First-principles data

We ran SG4 on cubic LiLuPtSn (space group F-43m) (remark: doubtful) and found that its average electron effective mass is 1.10 m0. When AgMnInS3 (space group P1) is calculated with DFT-PBEsol, the average electron effective mass is 0.20 m0. We ran PBEsol+D3 on orthorhombic Al2O4Zn (space group Cmcm) and found that its average electron effective mass is 0.32 m0. We ran r²SCAN+D3(BJ)-ATM on cubic AlO4V (space group F-43m) and found that its average electron effective mass is 3.38 m0. We ran LAK on rhombohedral ordered In0.5Al0.5As0.75Sb0.25 (space group R3m) (remark: doubtful: the gap is so narrow that the bands may be inverted) and found that its average electron effective mass is 0.08 m0. When cubic ordered KTa0.75Nb0.25O3 (space group Im-3m) is calculated with DFT (r2SCAN), the average electron effective mass is 0.43 m0. We ran EV93 on tetragonal Al3Ga2InP6 (space group P-4m2) (remark: doubtful) and found that its average electron effective mass is 0.50 m0. When orthorhombic CsI5MgRb2 (space group Immm) is calculated with TASK, the average electron effective mass is 0.76 m0. When LuInGa2N4 (space group I-4) is calculated with DFT (r2SCAN), the average electron effective mass is 0.21 m0. When tetragonal AsCa4ClSe2 (space group I4/mmm) is calculated with WC (remark: doubtful), the average electron effective mass is 0.41 m0. When triclinic ordered AgGaSe0.5S0.5Te (space group P1) is calculated with mBJ, the average electron effective mass is 0.17 m0. When trigonal Ag2SrTe2 (space group P-3m1) is calculated with DFT-PBEsol, the average electron effective mass is 0.09 m0. We ran hybrid DFT (HSE06) on cubic F6ScY (space group Fm-3m) (remark: doubtful) and found that its average electron effective mass is 1.80 m0. When triclinic OSSb2Se (space group P1) is calculated with DFT-PBEsol, the average electron effective mass is 0.14 m0. We ran PBEsol+SOC on trigonal C5Si4Ti (space group P3m1) and found that its average electron effective mass is 1.17 m0. When Ga2B4N3P3 (space group C222) is calculated with DFT-PBEsol (remark: doubtful: the gap is so narrow that the bands may be inverted), the average electron effective mass is 0.23 m0.